First-principles data

V₄S₃O₃ (space group C2, no. 5) was studied in r²SCAN, where its frequency of the lowest Γ-point optical mode (negative values denote imaginary frequencies) equals -110.7 1/cm.

Mg₂SnZn₂Te₅ (space group Imm2, no. 44) was studied in PBEsol, where its electron band mass equals 0.61 m_0.

Within PBEsol, Sc₂PdAg (space group Fm3̄m, no. 225) is found to have a heat of formation of -0.6 eV atom⁻¹.

Within r²SCAN, ordered In₀.₂₅Ga₀.₂₅Al₀.₅P (space group P4̄2m, no. 111) (ε_[001] = +2.4%, uniaxial) is found to have a frequency of the lowest Γ-point optical mode (negative values denote imaginary frequencies) of 82.75 1/cm.

Within HSE06, Fe₃Al (space group Fm3̄m, no. 225) (+2.4% equibiaxial strain in (111)) is found to have a frequency of the lowest Γ-point optical mode (negative values denote imaginary frequencies) of 194.6 1/cm.

Na₂PbSnCl₆ (space group R3, no. 146) was studied in PET-OMAD-S (machine-learned potential), where its Hill shear modulus equals 4.03 GPa, its Young's modulus (Voigt–Reuss–Hill average) equals 11.33 GPa, its elastic stiffness coefficient c11 equals 25.35 GPa, its elastic stiffness coefficient c12 equals 21.05 GPa, its elastic stiffness coefficient c13 equals 16.15 GPa and its elastic stiffness coefficient c33 equals 22.24 GPa.

Within r²SCAN, Ga2Al4N5P (space group P3m1) (+0.75% biaxial strain in the (11-20) plane) is found to have a lattice parameter a of 3.247 Å, a lattice constant c of 16.09 Å, a density of 3.962 g cm⁻³, an avg. NN distance r_NN of 1.942 Å, a shortest N–X distance (X in the first shell) of 1.896 Å and a distance from nitrogen to the furthest atom in its first coordination sphere of 1.980 Å.

Within r²SCAN, YRu₂Ga₂C (space group P4/mmm, no. 123) is found to have a density of states within about 0.2 eV of the Fermi energy of 0.475 states/eV per atom, a directionally averaged bare plasma frequency of 4.141 eV, an unscreened plasma energy in the basal plane of 4.058 eV, a Drude plasma frequency for light polarized along c of 4.301 eV, a product of resistivity and electron mean free path, averaged over directions of 13.19 10⁻¹⁶ Ω m² and a product of resistivity and electron mean free path in the ab plane of 13.38 10⁻¹⁶ Ω m².

InGa2AlAs4 (space group P-4m2) was studied in HSE06, where its computed direct gap E_g,dir equals 1.266 eV.

KSeO2F (space group P21/m) (+1.6% uniaxial strain along [100], other dimensions held) was studied in PBEsol, where its computed band-gap energy equals 3.3 eV.

SeS (space group P1, no. 1) was studied in rVV10 (remark: doubtful: it relaxed to a cell whose proportions differ from the given one's by over 8%), where its cell volume per atom equals 25 Å3/atom.

K2NiF4-type Rb₂MgF₄ (space group I4/mmm, no. 139) was studied in vdW-DF2, where its cell volume per atom equals 17 Å3/atom.